crystal & symmetry & case & method & result & measured \\
\hline
AgBiW2O8 & C2/m & - & HSE06 hybrid DFT & lattice constant a 10.28 Å; cell parameter along the b axis 11.21 Å; cell length c 7.293 Å; ρ_calc 8.201 g/cm^3; average nearest-neighbor distance 1.910 Å; β (conventional cell) 128.5 degrees & - \\
LiTiIrSi & F-43m & Ca at the Li position, 1 of 16 replaced & r2SCAN meta-GGA & lattice constant a 5.984 Å; mean dopant-site bond length (CN = 8) 2.690 Å; relative change in mean atomic volume 1.442 % & - \\
Y2ScN3 & P-3m1 & La substituting for Y, 1 in 18 & HSE06 hybrid DFT & lattice constant a 3.376 Å; cell length c 8.265 Å; mean dopant-site bond length (CN = 6) 2.495 Å; relative change in mean atomic volume 1.085 % & - \\
CrPt4PdP & P4/mmm & - & DFT (PBEsol) & lattice constant a 3.892 Å; cell length c 6.789 Å & - \\
Cu2Sb-type manganese aluminum germanide & P4/nmm & Sb at the Al position, 1 of 8 replaced & r2SCAN meta-GGA & lattice constant a 3.958 Å; cell length c 6.003 Å; mean dopant-site bond length (CN = 9) 2.796 Å; relative change in mean atomic volume 5.543 % & - \\
trirutile nickel tantalate & - & vanadium at the Ni position, 1 of 4 replaced & r2SCAN meta-GGA & lattice constant a 4.740 Å; cell length c 9.089 Å; mean dopant-site bond length (CN = 6) 2.091 Å; relative change in mean atomic volume 0.555 % & - \\
MgCrFe2B4 & Pmmm & N substituting for B (3-fold site), 1 in 16 & r2SCAN meta-GGA & lattice constant a 2.988 Å; cell parameter along the b axis 2.927 Å; cell length c 8.426 Å; mean dopant-site bond length (CN = 3) 1.635 Å; relative change in mean atomic volume 2.085 % & - \\
delafossite PdCoO2 & - & - & r2SCAN meta-GGA & lattice constant a 2.825 Å; cell length c 17.76 Å & a = 2.83, c = 17.743 Å (delafossite) \\